Formula, Case, Functional, Remark, Reaction energy ΔE for host + Nb(s) → Nb-substituted host + Si(s) [eV], "E_seg (vs. equivalent site 4.9 Å deep, negative when this site is preferred) [eV]"
Nb in place of one Si atom 2.5 Å below the Ni/Si-terminated NiSi(111) surface, axes b < a < c, RPBE on rescaled rev-vdW-DF2 geometries, "the same calculation in rev-vdW-DF2 missed its lab check on pure metals; a whole plane shifted sideways, so it may depend on the slab's size", 1.01, -0.54